- Mn2VO5 (C2/c): r2SCAN+U Curie–Weiss temperature -0.52 K